Calculated properties

aqueous [AgI(H2O)] complex, linear, S = 0 by ωB97M-V/SMD//B3LYP-D4 with no outer waters → highest occupied MO energy -8.810 eV, lowest unoccupied MO energy (orbital may be spatially diffuse) 0.352 eV, ΔE_solv (continuum model) -83.8 kJ/mol, dipole magnitude 11.73 D
cubic MgO (No. 225), nearest-neighbor Na_Mg–V_Mg pair, ground-state configuration in each charge state by DD-r²SCAN (remark: not checked against measurements) → relaxation volume of the defect with charge 0 7.8 Å^3
isolated Li⁰–Lu⁰ atom pair, lowest state found, referenced to the free atoms by scalar-relativistic ωB97M-V (remark: not checked against measurements) → interaction energy at a separation of 0.125 Å 9027.4 eV, interaction energy at a separation of 0.15 Å 6462.6 eV, interaction energy at a separation of 0.2 Å 3583.8 eV, interaction energy at a separation of 0.25 Å 2163.3 eV, interaction energy at a separation of 0.3 Å 1402.2 eV, interaction energy at a separation of 0.35 Å 955.6 eV
amorphous In-Ga-Zn oxide (In:Ga:Zn = 1:2:1), O atom (neighbours Ga at 1.88 Å (which has 3 O), In at 2.10 Å (6 O), In at 2.24 Å (6 O); 3.44 Å from the defect) at an O vacancy (charge +1; the missing O was bonded to 1 In, 1 Ga and 1 Zn; nearest metals Ga at 1.9 Å, Zn at 2.0 Å, In at 2.9 Å, Ga at 3.1 Å and Ga at 3.2 Å) by HSE06 on r²SCAN geometries (remark: not checked against measurements; a learned potential made the glass; this form is never the stable one in HSE06) → Fermi contact coupling A_iso of ¹⁷O -53.4 MHz, ¹⁷O hyperfine principal value (smallest in magnitude) -39.5 MHz, principal ¹⁷O hyperfine coupling constant of intermediate magnitude -39.8 MHz, ¹⁷O hyperfine principal value (largest in magnitude) -80.8 MHz
aqueous cleavage of the Si-B bond of Si(OH)3-BH3⁻ (a cluster model of boron-doped silicon) by OH⁻, 3 further explicit waters, etchant at 1 mol/L, an alternative to the lowest path found, dissociative path by DLPNO-CCSD(T)/CBS//B3LYP-D4 plus ωB97M-V/SMD solvation (remark: this method missed its lab check; continuum solvation is poor at so high a charge) → activation free energy at 25 °C (largest rise from the reactants or any earlier minimum) 164.9 kJ/mol
bare (110) face of molybdenum, reaction RuCpEt(CO)2 → Ru(C5H5)(CO)2* + Et* (RuCpEt(CO)2 = dicarbonyl(cyclopentadienyl)(ethyl)ruthenium), surface cell area 1.12 nm² by r²SCAN+rVV10 → Ru–C separation at the saddle point for the bond that breaks 2.40 angstrom, lower limit on the imaginary-mode wavenumber at the TS 238 1/cm
gaseous 1,3-C4F6, name: hexafluoro-1,3-butadiene by ωB97M-V//ωB97X-D3(BJ) → C 2p component of the MO emptied upon vertical ionization 64 %, F 2p component of the MO emptied upon vertical ionization 30 %, hole-orbital weight outside the occupied free-atom shells (vertical ionization) 7 %, rms radius of the orbital vacated by ionization without geometry relaxation 1.9 angstrom
gas-phase dissociative electron attachment e⁻ + AsH(vinyl) → As(vinyl) + H⁻ by CCSD(T)//ωB97X-D3(BJ) (remark: not checked against measurements) → thermodynamic threshold (T = 0 K) 2.17 eV
bare Si0.5Ge0.5(100), with buckled dimers (p(2×2)), recoil ejection of Ge from the surface, kick 50° from the outward normal at a random open azimuth to the Ge atom, which has 2 Ge-Ge and 1 Ge-Si bonds to the surface and is outermost, 1.22 nm² cell at 0 K, one trajectory after a recoil of 11.74 eV by r²SCAN molecular dynamics → kinetic energy of Ge along the surface normal at t = 153.13 fs 0.78 eV, kinetic energy of Ge along the surface normal at t = 193.26 fs 0.47 eV
single F-for-O substitution in an amorphous oxide with cation composition In:Ga:Zn = 3:1:1, O site, d(In–O) = 2.03, 2.06, 2.09 Å in the defect-free cell by HISS (remark: a learned potential made the glass; not checked against measurements; one site in one model; includes a lasting rearrangement of the glass) → (-1/+1) level's depth below the conduction band minimum -1.01 eV
a free-standing (100) film of 12 cation layers cut from tetragonal (P42/nmc) Hf0.5Zr0.5O2, indexed on a 3.6 × 3.6 × 5.2 Å cell, Hf and Zr in alternate planes, bare by r²SCAN+rVV10 (remark: not checked against measurements; it may have no barrier to the lower form; only metastable) → layer-averaged cation Bader charge (cation layer 7, numbered from the side with the higher vacuum level) 2.68 e, layer-averaged cation Bader charge (cation layer 8, numbered from the side with the higher vacuum level) 2.67 e, layer-averaged cation Bader charge (cation layer 9, numbered from the side with the higher vacuum level) 2.68 e, layer-averaged cation Bader charge (cation layer 10, numbered from the side with the higher vacuum level) 2.65 e, layer-averaged cation Bader charge (cation layer 11, numbered from the side with the higher vacuum level) 2.64 e, layer-averaged cation Bader charge (cation layer 12, numbered from the side with the higher vacuum level) 2.61 e
gas-phase reaction SiMe3(SiMe3) → SiMe3 + SiMe3 by ωB97M-V//PBE0-D3(BJ) → bond dissociation enthalpy (BDE) at 298 K 338.4 kJ/mol, Gibbs energy change on reaction at 298 K and 1 bar 283 kJ/mol, Gibbs energy change on reaction at 500 K and 1 bar 243 kJ/mol, Gibbs energy change on reaction at 700 K and 1 bar 204 kJ/mol